Computed values

* Ga dangling bond (backed by three N) with Si in place of the Ga near the interface of HfO2 on GaN(0001), depth 0.7 Å in the GaN, Ga-polar (0001) face against HfO₂, interface 1: HSE06 (remark: one site in one model; a hybrid's energy for a metal is a doubtful reference; not checked against measurements) passivation reaction energy (negative if exothermic) exchanging atoms with Si and α-Ga (Fermi level at mid-gap of GaN) -0.42 eV
* bare RuAl(110), ordered monolayer of the phosphonic acid C7H9O3P (R-PO(OH)2 → RPO3H* + ½ H2, R = benzyl), 3.99 molecules per nm², 2 per cell: optB88-vdW on rev-vdW-DF2 geometries (remark: not checked against measurements; r2SCAN+rVV10's magnetism here may be an artefact) energy change per molecule on reaction of the gas with the uncoated surface (negative if energy is released) -2.61 eV
* amorphous 1:4:1 indium-gallium-zinc oxide, O atom (bonded to 2 In and 2 Ga; to 1 In and 2 Ga without the defect; 2.80 Å from the defect) at an O vacancy holding one H (charge +1; as H on metal; the missing O was bonded to 1 In and 2 Ga; nearest metals Ga at 2.1 Å, In at 2.5 Å, Ga at 2.6 Å, Ga at 3.2 Å and Ga at 3.4 Å): r²SCAN (remark: such values missed their lab check; a learned potential made the glass) C_Q(¹⁷O) 2.25 MHz, quadrupole asymmetry parameter η 0.57
* gaseous SiH2FBr, name: bromofluorosilane: G0W0@ωB97X-D3(BJ)//ωB97X-D3(BJ) (remark: not checked against measurements) ionisation energy of occupied level 8, counted from the highest, degenerate levels grouped 24.7 eV, ionisation energy of occupied level 9, counted from the highest, degenerate levels grouped 37.7 eV
* bare (111)-oriented rhodium surface, Cl atom (bonded to 3 Rh of the surface) of the adsorbed product of the step WCl5 → WCl4* + Cl*, at a coverage of 1.01/nm²: RPBE ΔSCF on r2SCAN+rVV10 geometries (remark: not checked against measurements; the product may have lower forms) BE(Cl 2p3/2) + Φ(adsorbate-free surface) − BE(Cl 2p3/2, Cl bonded to H in HCl gas) -3.81 eV
* Si DB with three O nearest neighbours near the Si(001)/SiO₂ interface (model #3), 3.6 Å into the amorphous SiO2 from interface 2, total charge 0, reaction: Si-H + H2O → Si-OH + H2: r2SCAN+rVV10 (remark: one path at one site in one model; not checked against measurements) EIS − [E(neutral passivated site) + E(H₂O, gas)] -0.47 eV, transition-state energy relative to the isolated neutral passivated site and gas-phase H₂O 1.03 eV, final-state energy relative to the isolated neutral passivated site and gas-phase H₂O -1.16 eV
* Si0.5Ge0.5(100), with OH on each dimer's Si and H on its Ge, on alternate sides of the row, surface Ge atom (bonded to H and 2 Ge, and to F of the adsorbate; 1.4 Å below the adsorbate-free surface's top heavy atom) beside reacted XeF2 (split into Xe (with no bond to the surface), F (on Ge) and F (on Si)), coverage 0.82 per nm²: HSE06 ΔSCF on r2SCAN+rVV10 geometries (remark: its lab check passed, but had no case like this; one random arrangement of the alloy; a 3p hole stands in for the 3d one; other products may be lower) Ge 3d5/2 core ionization energy (relative to the vacuum level of the surface with no adsorbate, calibrated using one experimental peak) 34.58 eV, Ge 3d5/2 CLS relative to the substrate component 1.16 eV
* ordered Hf₀.₅Zr₀.₅O₂ [Pc, monoclinic], Au_Hf defect, μ_tot(q = +1) = 0 μB, μ_tot(q = 0) = 1 μB: DD-r2SCAN (remark: such values missed their lab check) vertical transition energy for radiative electron capture, initial charge state +1 3.01 eV, vertical photoionisation energy for electron release from charge state 0 6.18 eV
* SrO-terminated (001) surface of tetragonal SrTiO₃, bare before adsorbing 7.4 HF per nm², removal of one surface atom as TiF4(g), A = 1.21 nm² per surface cell: HSE06//r2SCAN+rVV10 (remark: not checked against measurements; a rebuilt layer, which a real surface needn't reach; an upper bound) energy cost of removal at the easiest site found, with any ligands abstracted from the surface 4.85 eV
* amorphous InZnO_x (In/Zn = 1/1), O atom (bonded to 3 In and 1 Zn at 2.15 to 2.20 Å), pristine structure from quench run 6: LAK on r2SCAN geometries (remark: such values missed their lab check; a learned potential made the glass; the sign means little, as η is near 1) C_Q(¹⁷O) -3.40 MHz
* rutile titanium dioxide [P4₂/mnm, tetragonal], Al_Ti-Mg_Ti associate, charge 0, spin 1/2, about C1 symmetry, nucleus: Ti with 6 O at 1.80 to 2.11 Å, 3.93 Å from the atom with the most spin: PBEsol on HSE06 geometries (remark: a lower, rearranged state exists; the sign means little, as η is near 1) CQ(⁴⁷Ti) -19.6 MHz
* substrate-free ZrO₂ film with a thickness of 5 cation layers, cut parallel to the (101) plane of the polar Pca21 crystal, polar axis [001], no adsorbates: one-shot HSE06 on r2SCAN+rVV10 orbitals and geometries (remark: not checked against measurements; it may have no barrier to the lower form; only metastable; the k-mesh can miss a band edge) ionization potential (IP) on the positive-polarization side 5.98 eV, IP on the negative side of the polarization 7.37 eV, Eea (positively polarised face) 1.35 eV, Eea (negatively polarised face) 2.74 eV, calculated band gap (counting any surface states) 4.63 eV
* amorphous In-Ga oxide (In:Ga = 2:1), O atom (bonded to 2 In and 1 Ga; 3.49 Å from the defect) at an O vacancy holding one H (charge -1; as H on metal; the missing O was bonded to 4 In; nearest metals In at 2.0 Å, In at 2.2 Å, In at 2.4 Å, In at 2.6 Å and Ga at 3.4 Å): HSE06 on r2SCAN geometries (remark: such values missed their lab check; a learned potential made the glass; it may ionize in a larger cell; metals trap two of the electrons, and in HSE06 such forms are almost never as stable as charge +1; includes a lasting rearrangement of the glass) C_Q(¹⁷O) 3.63 MHz
* scandium trialuminide (Al₃Sc) [Pm3̄m, cubic], L12, balanced biaxial stretching of the (100) plane (equal strains), normal direction free to relax: r²SCAN (remark: past the first instability in r2SCAN) change in volume when biaxially strained by 10% 14.1 %, change in volume when biaxially strained by 10.5% 14.4 %, change in volume when biaxially strained by 11% 11.8 %, change in volume when biaxially strained by 12% 10.4 %
* surface reaction IrO(CH₂CHCHCH₂)_ads → IrO_ads + CH₂CHCHCH₂_ads over Ir(100): r2SCAN+rVV10//rev-vdW-DF2 (remark: the same calculation in rev-vdW-DF2 missed its lab check; the surface itself rearranges; only an estimate, as no saddle converged) ETS − EIS, with the adsorbed reactant as initial state 0.95 eV
* clean Ge(111)-2x2, adatom model, reaction SiH3Cl(g) → SiH2Cl* + H* (dissociative adsorption; SiH2Cl goes to the Ge rest atom and H to the Ge adatom) at an adatom and the nearest rest atom (bare Ge and bare Ge), lateral cell area of 1.66 nm²: r2SCAN+rVV10 TS distance between the Si and Ge atoms that become bonded 2.49 angstrom, TS distance between the H and Ge atoms that become bonded 1.82 angstrom, transition-state interatomic distance of the Si–H bond broken in the reaction 1.66 angstrom, νi(TS), lower bound 81 cm⁻¹
* second transition state in the aqueous cleavage of the Ge-Ge bond of GeH2-Ge on an edge of a ten-atom cage cut from germanium and capped with H, as on a (100) face (a cluster model of germanium) by OH⁻, 3 further explicit waters, etchant at 1 mol/L, direct path with no adduct; at this point: H transfer: B3LYP-D4/C-PCM r(Ge–Ge_leaving) 4.239 angstrom, absolute value of the imaginary frequency 1143 cm⁻¹
* AlH(CH3)2 adsorbed on Al-terminated γ-TiAl(110) precovered with 3.7 CH3CH(CH3)O per nm², lateral cell area: 1.37 nm²: rev-vdW-DF2 (remark: this method missed its lab check on clean surfaces; an adsorbed state may be short-lived; the search may have missed a lower arrangement of the layer) adsorption energy ΔE_ads (exothermic negative) -1.40 eV
* silicon-I, C_Si-Feᵢ associate, spin magnetic moments of 3 and 2 μB in charge states +1 and 0, respectively, metastable in charge state 0: DD-r2SCAN (remark: the pair isn't bound at some charges) E(+1/0) - E_VBM 0.85 eV, donor ionization energy (+1/0) 0.30 eV
* reaction HI* → H* + I* on Ni-terminated δ-Ni2Si(100) (axes b < a < c) precovered with 6.7 I per nm², lateral cell area: 1.05 nm²: RPBE//rev-vdW-DF2 (remark: the barrier may be too high, as the path starts above the reactants' lowest state; the saddle is mainly another motion than the bond's breaking; the clean surface's value is doubtful) difference in gas-referenced transition-state energy between the covered and clean surfaces (covered − clean) 0.82 eV
* GaAs(110) surface with each top-layer Ga capped by one OH and each top-layer As by one H, band of the skeletal bend at Mo bonded to Cl and three O (mixed with the skeletal bend at Ga bonded to three As and O; one mode per cell) at the reacting site after the step O-H* + MoO2Cl2 → O-MoO2Cl* + HCl, A_cell = 1.4 nm²: r2SCAN+rVV10 (remark: not checked against measurements; the product may have lower forms) surface-normal component of the infrared intensity per cell 1.4 km/mol
* H₃PO₄-induced Hf–O bond scission in Hf(OH)₃-OSi(OH)₃ (a cluster representing hafnium silicate) in water, microsolvated by 3 extra waters, 1 mol/L etchant, metal binds the entering ligand first: ωB97M-V/C-PCM//B3LYP-D4 (remark: this method missed its lab check; includes the metal's uptake of water; the metal may hold too few waters; forms with a further bridge, which can be much lower, were left out) ΔG of TS1 for Hf-O bond formation at 25 °C with respect to the separate reactants -29.9 kJ/mol
* clean diamond(001)-2×1 slab, neutral P atom on C's site, lateral cell area of 1.01 nm²: r2SCAN+rVV10 (remark: this method missed its lab check; a carrier lies partly on the slab's underside; includes a rearrangement of the surface; its electronic state is in doubt; the reference's carrier lies at the surface, so it depends on that one's depth) segregation energy from layer 9 to the surface layer, negative if favorable -6.16 eV, segregation energy from layer 9 to layer 3 (beneath a dimer row), negative if favorable -1.72 eV
* (1̄11) facet of monoclinic HfO₂ hydroxylated to 2.3 terminal and 2.3 bridging OH sites per nm², band of the antisymmetric Hf-O stretch of O bonded to three Hf and W (mixed with the Hf-F stretch of F bonded to Hf and W; one mode per cell) at the reacting site after the step O-H* + WF6 → O-WF5* + HF, A_cell = 1.3 nm²: rev-vdW-DF2 (remark: such values missed their lab check in r2SCAN+rVV10; other bonds also changed, which the equation doesn't show; the product may have lower forms) vibrational frequency in the harmonic approximation 554 cm⁻¹